First-principles data

When orthorhombic MgHf2O5 (space group Cmcm) (under biaxial strain of -0.5% in the (010) plane) is calculated with GGA-PBEsol (remark: doubtful), the hole effective mass (harmonic mean over directions) is 0.989 m_0.

We ran LAK on monoclinic K2SnGeCl6 (space group Pm) (under biaxial strain of +0.75% in the (100) plane) (remark: doubtful) and found that its hole effective mass (harmonic mean over directions) is 0.950 m_0.